Computed values

| Formula | Symmetry | Case | Functional | Remark | Surface energy per unit area [J/m2] |
|---|---|---|---|---|---|
| double perovskite LiBa2ReO6 | Fm-3m, #225 | (111)-oriented surface | r²SCAN+rVV10 | may be polar | 1.0 |
| Ca-Au-In compound Ca2Au3In5 | Cmc2_1, #36 | (111)-oriented surface | r²SCAN+rVV10 | - | 1.0 |
| Nd2TiO5 (neodymium titanium oxide) | Pnma, #62 | (210)-oriented surface | r²SCAN | - | 0.8 |
| Sc-Ta-Ru compound Sc3TaRu4 | Im-3m, #229 | (310)-oriented surface | r²SCAN | - | 2.6 |